First-principles data

When Pb substituting for As (PbAs) in tetragonal Cu$_{3}$AsS$_{4}$ (site fraction 1/4) is calculated with TM, the electronic DOS in a window of about ±0.4 eV centered on the Fermi energy is 0.339 states/eV per atom.
We ran GGA-PBEsol on a neutral missing Cu atom (VCu) (next to 11 Cu and 1 Pt) in PtCu$_{8}$ (I4/mmm) (27 atoms/cell) and found that its electronic DOS in a window of about ±0.4 eV centered on the Fermi energy is 0.331 states/eV per atom.
We ran vdW-DF-C09 on a neutral W-on-Y antisite (WY) in YWO$_{4}$ (Cmmm) (24 atoms/cell) and found that its electronic DOS in a window of about ±0.4 eV centered on the Fermi energy is 0.442 states/eV per atom.
When Zn substituting for Pt (ZnPt) (site 1 of 2) in CrPt$_{4}$ (C2/m) (site fraction 1/24) is calculated with GGA-PBEsol, the electronic DOS in a window of about ±0.4 eV centered on the Fermi energy is 1.109 states/eV per atom, the near-E$_{F}$ spin polarization is 1.11 %, the total spin moment per cell is 0.467 Bohr magnetons and the largest single-site spin moment (m$_{max}$) is 2.302 Bohr magnetons.
When La$_{2}$Ir$_{3}$RhSi$_{4}$ (P-4m2) is calculated with HSE, the electronic DOS in a window of about ±0.4 eV centered on the Fermi energy is 0.276 states/eV per atom.
We ran r²SCAN on Ru substituting for Ta (RuTa) in LiBa$_{3}$Ta$_{2}$O$_{9}$ (P-3m1) (site fraction 1/6) and found that its electronic DOS in a window of about ±0.4 eV centered on the Fermi energy is 0.393 states/eV per atom.
When a neutral Rh-on-Ni antisite (RhNi) in Rh$_{3}$Ni (Pmmm) (32 atoms/cell) is calculated with r²SCAN, the electronic DOS in a window of about ±0.4 eV centered on the Fermi energy is 1.482 states/eV per atom.
When HfTa$_{2}$WC$_{4}$ (Cm) is calculated with vdW-DF2, the electronic DOS in a window of about ±0.4 eV centered on the Fermi energy is 0.352 states/eV per atom.
When Ag substituting for vanadium ($\mathrm{Ag_{V}}$) in L12 VIr$_{3}$ (site fraction 1/8) is calculated with r2SCAN+SOC, the electronic DOS in a window of about ±0.4 eV centered on the Fermi energy is 0.653 states/eV per atom.
We ran r²SCAN on Si substituting for Ge (SiGe) in PuGe$_{3}$ (Pm-3m) (16.7% Si doping) (remark: not the ground state) and found that its electronic DOS in a window of about ±0.4 eV centered on the Fermi energy is 0.892 states/eV per atom, its near-E$_{F}$ spin polarization is 43.62 %, its total spin moment per cell is 9.681 Bohr magnetons and its largest single-site spin moment (m$_{max}$) is 4.852 Bohr magnetons.
When Hf2Ti3MoSi4 (Pm) is calculated with vdW-DF-C09, the electronic DOS in a window of about ±0.4 eV centered on the Fermi energy is 0.523 states/eV per atom.
When La at a substitutional site (LaTi) (14-fold site) in ω-titanium (11.1% La doping) is calculated with WC, the electronic DOS in a window of about ±0.4 eV centered on the Fermi energy is 1.423 states/eV per atom.
When monoclinic Pt$_{3}$Si is calculated with r2SCAN+SOC, the electronic DOS in a window of about ±0.4 eV centered on the Fermi energy is 0.301 states/eV per atom.
We ran DFT-LDA on a neutral missing Si atom (VSi) in barium monosilicide (Pnma) (32 atoms/cell) and found that its electronic DOS in a window of about ±0.4 eV centered on the Fermi energy is 0.520 states/eV per atom.
When Br substituting for O (BrO) in alpha-stannous oxide (site fraction 1/16) is calculated with HISS, the electronic DOS in a window of about ±0.4 eV centered on the Fermi energy is 0.095 states/eV per atom.
When the neutral Si self-interstitial ($\mathrm{Si_{i}}$) in Ge$_{3}$Si$_{4}$C$_{3}$ (Cm) (30 atoms/cell) is calculated with GGA-PBEsol, the electronic DOS in a window of about ±0.4 eV centered on the Fermi energy is 0.134 states/eV per atom.
When Re substituting for Al (ReAl) in L21 TiCo$_{2}$Al (site fraction 1/8) is calculated with GGA-PBEsol, the electronic DOS in a window of about ±0.4 eV centered on the Fermi energy is 0.612 states/eV per atom, the near-E$_{F}$ spin polarization is 36.51 %, the total spin moment per cell is 11.92 Bohr magnetons and the largest single-site spin moment (m$_{max}$) is 0.966 Bohr magnetons.
When As substituting for Ge (site 1 of 3) in Si8C5Ge3 (Cm) (1 in 6) is calculated with r2SCAN+SOC, the electronic DOS in a window of about ±0.4 eV centered on the Fermi energy is 0.120 states/eV per atom.
When Sb substituting for Ti (SbTi) in Ti$_{3}$AlC (C2/m) (site fraction 1/21) is calculated with HSE, the electronic DOS in a window of about ±0.4 eV centered on the Fermi energy is 0.469 states/eV per atom.
When Ni substituting for Ge in TaGe2 (P3212) (1 in 18) is calculated with SG4 (remark: doubtful: the average over energy may be far from the value at the Fermi level itself, and can even change the other way), the electronic DOS in a window of about ±0.4 eV centered on the Fermi energy is 0.343 states/eV per atom.
We ran HSEsol on Zr$_{4}$SeS$_{3}$ (I4mm) and found that its electronic DOS in a window of about ±0.4 eV centered on the Fermi energy is 0.437 states/eV per atom.
We ran GGA-PBEsol on a neutral missing Cu atom (VCu) (site 1 of 3) in Sr$_{2}$Cu$_{4}$GaSn$_{3}$ (P-4m2) (30 atoms/cell) and found that its electronic DOS in a window of about ±0.4 eV centered on the Fermi energy is 0.449 states/eV per atom.
We ran r2SCAN+rVV10 on a neutral Ge-on-Ni antisite (5-fold site) in La2Ni3IrGe4 (P4mm) (30-atom cell) and found that its electronic DOS in a window of about ±0.4 eV centered on the Fermi energy is 0.595 states/eV per atom.
We ran r²SCAN on a neutral Pt-on-Mn antisite (PtMn) (next to 4 Mn, 6 Ni and 2 Pt) in Mn$_{3}$Fe$_{3}$Pt$_{2}$Ni$_{4}$ (P2/m) (36 atoms/cell) and found that its electronic DOS in a window of about ±0.4 eV centered on the Fermi energy is 0.580 states/eV per atom, its near-E$_{F}$ spin polarization is -31.93 %, its total spin moment per cell is 41.94 Bohr magnetons and its largest single-site spin moment (m$_{max}$) is 3.778 Bohr magnetons.
We ran r²SCAN on a neutral C interstitial in SrRh6As4 (P-6m2) (33-atom cell) and found that its electronic DOS in a window of about ±0.4 eV centered on the Fermi energy is 0.463 states/eV per atom.
When Cr substituting for Mo (CrMo) (14-fold site) in Mo$_{5}$Al$_{3}$ (C2/c) (site fraction 1/20) is calculated with HSE, the electronic DOS in a window of about ±0.4 eV centered on the Fermi energy is 0.451 states/eV per atom.
When Zn substituting for In (9-fold site) in Ni2AgIn (P-6m2) (1 in 9) is calculated with MS1, the electronic DOS in a window of about ±0.4 eV centered on the Fermi energy is 0.964 states/eV per atom.
When a neutral Y vacancy in AuCu3-type YTl3 (Pm-3m) (32-atom cell) is calculated with r²SCAN, the electronic DOS in a window of about ±0.4 eV centered on the Fermi energy is 0.525 states/eV per atom.
When TiTa2VC3 (R3m) is calculated with GGA-PBEsol, the electronic DOS in a window of about ±0.4 eV centered on the Fermi energy is 0.543 states/eV per atom.
We ran GGA-PBEsol on Y5Ir3 (P63/mcm) and found that its electronic DOS in a window of about ±0.4 eV centered on the Fermi energy is 0.696 states/eV per atom.
We ran r2SCAN+D3(BJ) on Nb$_{2}$Pt$_{2}$S$_{6}$TeSe (Cm) and found that its electronic DOS in a window of about ±0.4 eV centered on the Fermi energy is 0.365 states/eV per atom, its G$_{H}$ is 30.90 GPa, its Young's modulus E in the Hill approximation is 77.06 GPa, its formation energy referenced to the Pm phases of NbPtS$_{3}$Se and NbPtS$_{3}$Te is -6.631 meV per atom, its ν (Hill average) is 0.247 and its longitudinal sound speed in the polycrystalline material is 3.709 km/s.
When a neutral missing Ge atom (VGe) in Y$_{2}$Co$_{3}$Ge (P6$_{3}$/mmc) (36 atoms/cell) is calculated with r²SCAN, the electronic DOS in a window of about ±0.4 eV centered on the Fermi energy is 0.711 states/eV per atom, the near-E$_{F}$ spin polarization is -35.26 %, the total spin moment per cell is 20.2 Bohr magnetons and the largest single-site spin moment (m$_{max}$) is 1.532 Bohr magnetons.